Calculated properties

Formula  Space group  System  Theory  Remark  Result
BiSbTe3  P2/m  Co on Sb's site, an ordered alloy  r²SCAN+rVV10 with HSE06 band edges  an unsure finite-size correction; a charge may not be stable; this method missed its lab check on levels  zero phonon line (hole capture at charge -2) 0.42 eV; relaxation energy (hole capture at charge -2) 0.09 eV; emission width at 300 K (hole capture at charge -2) 0.16 eV
amorphous In-Ga-Zn oxide (In:Ga:Zn = 4:1:1)  -  O atom (bonded to 3 In and 1 Zn at 1.93 to 2.48 Å), defect-free, quenched sample 7  HSE06 on r²SCAN geometries  such values missed their lab check; a learned potential made the glass  quadrupole coupling C_Q of ¹⁷O 3.42 MHz
β-Si3N4(0001) with NH2 at 6.0 × 10¹⁴ cm⁻² and NH at 6.0 × 10¹⁴ cm⁻²  -  reaction N-H* + N-Ti(OiPr)3* → (N)2Ti(OiPr)2* + iPrOH (later ligand exchange; following N-H* + Ti(OiPr)4 → N-Ti(OiPr)3* + iPrOH; the grafted Ti is bonded to one NH of the surface), cell area 1.50 nm²  transition-state theory on RPBE//r²SCAN+rVV10  r2SCAN+rVV10 missed its lab check on barriers; may be largely strain  log10 of the rate constant of crossing the barrier in s⁻¹ (100 °C) -6.5; log10 of the rate constant of crossing the barrier in s⁻¹ (200 °C) -2.6; log10 of the rate constant of crossing the barrier in s⁻¹ (300 °C) 0.0; log10 of the rate constant of crossing the barrier in s⁻¹ (400 °C) 1.8
OH-terminated SiO2(101) (α-cristobalite, single silanols, 4.9 OH nm⁻²)  -  etch step (*O)SiF3 + HCOOH(g) → *OH + SiF3(OCHO)(g) (HCOOH breaking the last Si-O back bond; once the site has reacted with 2 HF), cell area 1.63 nm²  HSE06-D3(BJ)//r²SCAN+rVV10  r2SCAN+rVV10 missed its lab check on barriers; a higher saddle may lie on the way; the saddle covers only a later part of the step; the saddle covers only part of the step; the saddle may be that of another motion  reverse barrier (from the adsorbed products) 0.51 eV
CH2CH2I adsorbed on Mo(110) already carrying 10.7 O adatoms per square nanometre  -  supercell area of 1.12 nm²  rev-vdW-DF2  the layer rearranges into a higher form than its reference, and a lower one may exist; the layer has a lower arrangement that the search missed  net Bader charge on the adsorbate -0.14 e; work function change on adsorption -0.82 eV; highest harmonic wavenumber of the adsorbate 3050 cm-1
gas-phase abstraction pathway from Ta(CH3O)5 + O to Ta(CH3O)4(HCHO) + OH  -  -  ωB97M-V//ωB97X-D3(BJ)  -  Eckart tunneling factor at the highest transition state (100 °C) 1; Eckart tunneling factor at the highest transition state (200 °C) 1; Eckart tunneling factor at the highest transition state (300 °C) 1; Eckart tunneling factor at the highest transition state (400 °C) 1
the reaction N2H4* → 2 NH2* on Rh(111) precovered with 1.3 hfac per nm²  -  1.57 nm² cell, hfac: hexafluoroacetylacetonate  RPBE//rev-vdW-DF2  the clean surface's cell may differ in width  energy of the transition state less that on the clean surface, both relative to the gas -0.23 eV
vitreous GeS2  -  reaction S-S + HCl → S-Cl + H-S of one molecule with one S-S bond, one 2.05 Å site chosen for a low transition-state energy, attacked S having 1 S and 1 Ge nearest neighbours, leaving S having 1 S and 1 Ge, at an angle of 100° to the bond  PBE0-D3(BJ) on r²SCAN+rVV10 geometries  a learned potential made the glass; the highest of 2 saddles; the attacked bond doesn't fully break  calculated gap of the cell at Γ (at the transition state) 3.08 eV
theta-Al2O3  -  N–vacancy complex (N(O)–v(Al)), charge -2, spin 1, on the Al site with 4 O at a mean 1.77 Å and the O site with 3 Al at a mean 1.83 Å, about Cs symmetry, nucleus: Al with 6 O at 1.81 to 2.08 Å, part of the defect, 6.33 Å from the atom with the most spin  HSE06 hybrid DFT  -  quadrupole coupling eQVzz/h of ²⁷Al -11.8 MHz; field-gradient asymmetry η 0.53; net spin on the atom (in its Voronoi cell) 0.000 electrons
pristine C54 TiSi2(001)  -  surface Ti atom (bonded to 8 Si, and to O of the adsorbate; 0.2 Å above the adsorbate-free surface's top heavy atom) beside intact adsorbed MoOCl4, areal coverage of 0.64 per square nanometer  r²SCAN ΔSCF on r²SCAN+rVV10 geometries  its lab check passed, but had no case like this; the thin slab distorts; the surface is metastable, as it has a lower form; partly dissociated, with a bond stretched by over 18%; its calibration, in a metal, may not carry over; at best metastable, as a reacted form is lower  core-level Ti 2p3/2 binding energy (from the Fermi level, calibrated to one measured line) 454.12 eV
manganese at the coincidence interface of iridium (111) with silicon-terminated 3C-SiC(111)  -  0.77 nm² of interface per solute atom, surface cell ratio 4:3, relative rotation 30°, residual SiC strain 1.9% / 1.9%  GGA-PBEsol  the same calculation in r2SCAN missed its lab check; an idealized interface, with no sites tried inside the SiC; the conductor would break within itself first  Rice-Wang change in the work of separation per solute atom (negative if embrittling) (solute on the Ir fracture surface) -0.12 eV
Al7BN8  Cm  K on the B site (K(B)), ordered alloy, under the most favorable growth conditions for the defect, Δμ_K = 0 eV and Δμ_B = -1.72 eV relative to the elemental phases  r²SCAN with HSE06 band edges + a polaron self-interaction correction  the host itself is unstable; the chemical potentials are unsure; not checked against measurements  formation energy with Fermi level at valence band top (charge -1) 4.92 eV